Calculated properties

Calculations on a BaO (100) (Fm3̄m)/Bi₂O₂Se (112) (I4/mmm) junction with r²SCAN+rVV10 yield a work of interfacial separation of 0.788 J/m2, a shortest distance across the interface of 2.18 angstrom and an interface dipole (ID) of -1.95 eV. Calculations on a BN (0001) (P6₃/mmc)/Xe (111) (Fm3̄m) junction with r²SCAN+rVV10 yield a work of interfacial separation of 0.197 J/m2, a shortest distance across the interface of 3.94 angstrom and an interface dipole (ID) of -0.0284 eV.